Simulation summary

| compound | system | functional | remark | change in E_ads with respect to the pristine surface (positive = less strongly bound) [eV] |
|---|---|---|---|---|
| N₂H₄* on Ru(10-15) with C5H5 preadsorbed at 1.8 nm⁻² | supercell area of 1.69 nm² | optB88-vdW//rev-vdW-DF2 | the same calculation in rev-vdW-DF2 missed its lab check on clean surfaces; the clean surface's cell may differ in width | 0.34 |